{"compound": "α-AlF3 (11-20)", "system": "reaction Al* + 3 F* + HBr(g) → Al vacancy + AlF2Br(g) + HF(g) at a top Al atom (originally bonded to 5 F), 1.39 nm² cell", "method": "ωB97M-V//r²SCAN+rVV10", "remark": "r2SCAN+rVV10 missed its lab check on which materials etch", "overall reaction energy per removed atom [eV]": 4.27}
{"compound": "(-111) face of β-ZrF4", "system": "reaction Zr* + 4 F* + 2 H(Me2amd)(g) → Zr vacancy + ZrF2(Me2amd)2(g) + 2 HF(g) (Me2amd = N,N'-dimethylacetamidinate) at a top Zr atom (originally bonded to 6 F), 1.80 nm² cell", "method": "ωB97M-V//r²SCAN+rVV10", "remark": "r2SCAN+rVV10 missed its lab check on which materials etch", "overall reaction energy per removed atom [eV]": 3.48}
{"compound": "(110) MgF2", "system": "reaction Mg* + 2 F* + 2 CH3CN(g) → Mg vacancy + MgF2(CH3CN)2(g) at a top Mg atom (originally bonded to 5 F), 1.58 nm² cell", "method": "RPBE//r²SCAN+rVV10", "remark": "not checked against measurements", "overall reaction energy per removed atom [eV]": 2.98}
{"compound": "(001) SnF4", "system": "reaction Sn* + 4 F* + 2 SiBr4(g) → Sn vacancy + SnF2Br2(g) + 2 SiFBr3(g) at a top Sn atom (originally bonded to 6 F), 1.65 nm² cell", "method": "HSE06-D3(BJ)//r²SCAN+rVV10", "remark": "r2SCAN+rVV10 missed its lab check on which materials etch", "overall reaction energy per removed atom [eV]": 1.87}
{"compound": "F-terminated bixbyite Y2O3(111) (3.1 F nm⁻²)", "system": "reaction Y* + 3 F* + Ga(NMe2)3(g) → Y vacancy + YF2(NMe2)(g) + GaF(NMe2)2(g) at a top Y atom (originally bonded to 3 O and 3 F), 1.94 nm² cell", "method": "RPBE//r²SCAN+rVV10", "remark": "r2SCAN+rVV10 missed its lab check on which materials etch", "overall reaction energy per removed atom [eV]": 6.58}
{"compound": "bulk solid phase of AgCl", "space_group": "Fm-3m", "system": "etch reaction AgCl(s) + PMe3(g) → AgCl(PMe3)(g)", "method": "HSE06-D3(BJ)//r²SCAN+rVV10", "remark": "only r2SCAN+rVV10 has a lab check's verdict", "overall reaction energy per removed atom [eV]": 0.47}
{"compound": "bulk solid phase of ZnF2", "space_group": "P42/mnm", "system": "etch reaction ZnF2(s) + CF3COOH(g) → ZnF(CF3COO)(g) + HF(g)", "method": "ωB97M-V//r²SCAN+rVV10", "remark": "only r2SCAN+rVV10 has a lab check's verdict", "overall reaction energy per removed atom [eV]": 2.59}
{"compound": "F-covered monoclinic ZrO2(-111), 18.0 F atoms/nm²", "system": "reaction Zr* + 4 F* + 3 Ga(NMe2)3(g) → Zr vacancy + ZrF(NMe2)3(g) + 3 GaF(NMe2)2(g) at a top Zr atom (originally bonded to 6 F; already out on the surface, 6.4 Å from its lattice site), in a rebuilt form of the surface, 1.33 nm² cell", "method": "rev-vdW-DF2//r²SCAN+rVV10", "remark": "r2SCAN+rVV10 missed its lab check on which materials etch; the last uptake includes an O atom's return to its site; the surface has many rebuilt forms, and lower ones may exist; the surface is metastable, as it has a lower form", "overall reaction energy per removed atom [eV]": 3.34}
{"compound": "five-coordinate site of ScF3(100)", "system": "reaction Sc* + 3 F* + CH3COOH(g) → Sc vacancy + ScF2(CH3COO)(g) + HF(g) at a top Sc atom (originally bonded to 5 F), 1.62 nm² cell", "method": "r²SCAN+rVV10", "remark": "this method missed its lab check on which materials etch; includes a rearrangement of the surface; the vacancy's form may be peculiar to r2SCAN+rVV10", "overall reaction energy per removed atom [eV]": 4.94}
{"compound": "(10-10) LaCl3", "system": "reaction La* + 3 Cl* + 2 N2H4(g) → La vacancy + LaCl3(N2H4)2(g) at a top La atom (originally bonded to 8 Cl), 1.96 nm² cell", "method": "ωB97M-V//r²SCAN+rVV10", "remark": "not checked against measurements", "overall reaction energy per removed atom [eV]": 2.80}
{"compound": "fluorinated rutile SnO2(110), with 9.3 F per nm²", "system": "reaction Sn* + 4 F* + 3 Al(CH3)3(g) → Sn vacancy + SnF(CH3)3(g) + 3 AlF(CH3)2(g) at a top Sn atom (originally bonded to 5 O and 1 F), 1.29 nm² cell", "method": "rev-vdW-DF2//r²SCAN+rVV10", "remark": "r2SCAN+rVV10 missed its lab check on which materials etch; sensitive to the slab's thickness", "overall reaction energy per removed atom [eV]": 0.29}
{"compound": "bulk solid phase of CuCl2", "space_group": "C2/m", "system": "etch reaction CuCl2(s) + HNMe2(g) → CuCl(NMe2)(g) + HCl(g)", "method": "rev-vdW-DF2//r²SCAN+rVV10", "remark": "only r2SCAN+rVV10 has a lab check's verdict", "overall reaction energy per removed atom [eV]": 1.53}